Calculated properties

crystal; case; theory; remark; initial-state Zn 2p binding-energy shift caused by the defect (one atom 3.1 Å from the defect's centre) [eV]; initial-state O 1s binding-energy shift caused by the defect (one atom 3.2 Å from the defect's centre) [eV]; initial-state Zn 2p binding-energy shift caused by the defect (one atom 3.4 Å from the defect's centre) [eV]; initial-state O 1s binding-energy shift caused by the defect (one atom 3.6 Å from the defect's centre) [eV]; initial-state O 1s binding-energy shift caused by the defect (one atom 3.8 Å from the defect's centre) [eV]; initial-state Zn 2p binding-energy shift caused by the defect (one atom 3.9 Å from the defect's centre) [eV]
a-Al2O3 on a-InGaZn4O7; "Sn on Zn's site with added H (charge +3; 6.2 Å into the amorphous InGaZn4O7 from the interface; nearest its centre are O at 1.4 Å, O at 1.7 Å and Zn at 2.0 Å) in a stack"; PBEsol on HSE06 geometries; "atoms' shifts narrowly missed their lab check; one small model of the interface; includes a wider rearrangement of the stack"; 1.00; 0.87; 1.36; 0.81; 0.69; 0.41